Calculated properties

Calculations on scheelite LuNbO4 (space group I41/a) (+2.4% biaxial strain in the (001) plane) with DFT-PBEsol yield a calculated band gap Eg of 3.69 eV. With B1WC, we obtain for Hg4BeSe5 (space group No. 82) a calculated band gap Eg of 0.52 eV. Calculations on C8H14O6Se2 (space group P-1) (on the lattice of C8H14O6S2) with r²SCAN+D3(BJ)-ATM yield a calculated band gap Eg of 4.75 eV. As measured, AlTi4N3 (P63/mmc) has a band gap of 0 eV (a metal, no gap). Calculations on 413 MAX phase AlTi4N3 with HISS yield a calculated band gap Eg of 0.00 eV. Calculations on VWS3Se (space group P3m1) (at 6 GPa) with HSE06+D3(BJ) yield a calculated band gap Eg of 0.00 eV. Calculations on CrP2Se6 (space group No. 146) with PBEsol+DMFT yield a calculated band gap Eg of 0.00 eV. With DFT-PBEsol, we obtain for MoWSi3C5 (space group No. 160) ((0001) plane strained biaxially by -4.5%) a calculated band gap Eg of 0.00 eV. Calculations on Te2SeSO8 (space group Cm) with GW (G0W0 from r²SCAN) yield a calculated band gap Eg of 4.66 eV. With DFT (LDA), we obtain for BaRbAs (space group No. 189) (lattice parameters set to KBaAs values) a calculated band gap Eg of 0.21 eV. Calculations on C5H4N2O2 (space group No. 11) (at 3 GPa) with MS0 yield a calculated band gap Eg of 3.30 eV. With DFT (LDA), we obtain for Ca2H3Br (space group P-3m1) (+1.6% uniaxial strain along [0001], other dimensions held) a calculated band gap Eg of 1.18 eV. With TM, we obtain for WSbBi (space group C2/m) a calculated band gap Eg of 0.00 eV.